First-principles data

When Sc5AgS8 (C2/m) is calculated with r²SCAN, the theoretical density is 3.37 g/cm^3, the energy above the lowest-energy combination of other phases is 50 meV per atom and the cohesive energy Ec is 5.26 eV atom⁻¹.
When ordered Mg0.5Cd0.25Zn0.25S (Pmn21) is calculated with r²SCAN, the r2SCAN-calculated ε_inf is 4.51.
We ran NEVPT2 on MgKP (P4/nmm) and found that its ligand-field excitation energy to the ⁴T_1(F) state of cobalt(II) is 0.583 eV and its Co²⁺ ⁴A_2 → ⁴T_1(P) transition energy is 2.16 eV.
When a (311)-oriented surface of Pt2Sr (Fd-3m) is calculated with r²SCAN, the E_vac − EF is 3.28 eV.
We ran r²SCAN on SnCa3Te4 (R-3m) and found that its theoretical density is 4.76 g/cm^3, its energy above the lowest-energy combination of other phases is 25 meV per atom and its cohesive energy Ec is 3.81 eV atom⁻¹.
When MgSc2Te4 (Fd-3m) is calculated with HSEsol, the calculated band-gap energy is 1.05 eV.
We ran r2SCAN+U, at the ground state's structure on BaThCl6 (P-6) and found that its estimated energy separation from the Ce³⁺ 5d state to the conduction band minimum is 0.09 eV.
When NaBO2 (R-3c) is calculated with HSE06, the calculated smallest direct band-gap energy Eg,dir is 6.04 eV.
When a (310)-oriented surface of Zr5S2 (C2/c) is calculated with r2SCAN+rVV10, the E_vac − EF is 3.53 eV.
We ran PBEsol on Y2Si3 (P-1) and found that its average volume per atom is 19.6 Å³/atom.
When Ta7Ba8O24 (P3m1) is calculated with r²SCAN, the surface energy for the energetically favored orientation and termination is 1.00 J/m^2 and the electron work function for the energetically most favorable surface orientation and termination is 3.12 eV.
When a (111)-oriented surface of C5H7ON3S·3H2O (P-1) is calculated with r2SCAN+rVV10, the surface energy σ is 0.24 J/m^2.
We ran r2SCAN+rVV10 on Ho2Se3 (Fddd) and found that its bulk modulus is 49 GPa.
When ordered Ga0.5Al0.5N (P3m1) is calculated with r²SCAN, the hydrogenic donor binding energy is 46.6 meV, the effective Bohr radius of a hydrogenic donor is 17.2 Å and the static dielectric constant for point-charge screening is 8.9.
When AlGe (Pnnm) is calculated with r²SCAN, the theoretical density is 3.86 g/cm^3, the energy above the lowest-energy combination of other phases is 43 meV per atom and the cohesive energy Ec is 3.69 eV atom⁻¹.
When β-GaCo is calculated with r²SCAN, the formation energy is -0.19 eV atom⁻¹. Experimentally, it has a formation enthalpy of -0.37 eV/atom (B2).
When Ba8Ca8La8Bi7NbO48 (C2/m) is calculated with r2SCANh, the net magnetization is 0.00 μB/atom.
When a (010)-oriented surface of Zr8ON2 (C2/m) is calculated with r2SCAN+rVV10, the surface energy σ is 2.14 J/m^2.
We ran r2SCAN+rVV10 on Zr3Y2Ge4 (P21/c) and found that its net magnetization is 0.00 μB/atom.
We ran r²SCAN on ordered MgGe0.5Si0.5N2 (Pc) and found that its elastic shear modulus is 102 GPa and its tensile modulus is 256 GPa.
We ran r²SCAN on GaCu3Lu2 (Cm) (nonmagnetic calculation) and found that its average volume per atom is 17.2 Å³/atom.
When a (010)-oriented surface of ZnNi3Ca3 (Cmcm) (nonmagnetic calculation) is calculated with r2SCAN+rVV10, the E_vac − EF is 2.47 eV.
We ran r²SCAN on NiSc2Si (Amm2) and found that its formation energy is -0.68 eV atom⁻¹.
We ran r2SCAN+rVV10 on Ag2HgSiSeS3 (Pc) and found that its formation energy is -0.38 eV atom⁻¹.